| crystal | case | functional | remark | result |
|---|---|---|---|---|
| gaseous Ge(O)Me | name: methyloxogermanium | ωB97M-V//ωB97X-D3(BJ) | spin-contaminated | O 2p share of the orbital emptied by vertical ionization 49 %; Ge 4p share of the orbital emptied by vertical ionization 15 %; Ge 4s share of the orbital emptied by vertical ionization 15 %; C 2p share of the orbital emptied by vertical ionization 13 %; share of the orbital emptied by vertical ionization that lies outside the free atoms' occupied shells 4 %; root-mean-square radius of the orbital emptied by vertical ionization 1.8 Å |
| the reaction 3/2 Zn(C2H5)2(g) + 1/2 [RhCl3]2(g) → Rh(s) + 3/2 ZnCl2(g) + 3/2 C2H4(g) + 3/2 C2H6(g) | - | ωB97M(2) with measured sublimation enthalpies | the same calculation in ωB97M-V missed its lab check | reaction enthalpy at 298 K -4.62 eV |